DFT results

Compound; Symmetry; System; Theory; Surface energy [J/m^2]
CuV4O11; Cm; (010) surface, ending in CuV4O11 over CuV4O11; DFT (r2SCAN); 0.62
SrBi2Ta2O9; Cmc21; (100) surface, ending in O over Bi; r²SCAN+rVV10; 0.29
orthorhombic VO(SO4); -; (100) surface plane, terminated by O (out of O3S), with O, V, O2S (out of O3S), O, O and O3S beneath; r²SCAN+U; 0.59
BiCuO3; Pnma; (001) surface plane, terminated by a half layer of Bi2Cu2, with O, 2 O, 2 O, O, Bi2Cu2 and O beneath; DFT (r2SCAN); 0.82
Ba3CrO5; I4/mcm; (112) surface plane, terminated by a half layer of Ba, with O beneath; r²SCAN+U; 0.75
Sc5Sb3; Pnma; (011) surface plane, Sb-terminated, with Sc beneath; DFT (r2SCAN); 1.03
Ba4Cu2O7; P21/c; (10-1) surface, ending in Ba over O, O and CuO; DFT (r2SCAN); 0.73
galena (PbS); Fm-3m; (210) surface plane, PbS-terminated, with PbS beneath; r²SCAN+rVV10; 0.45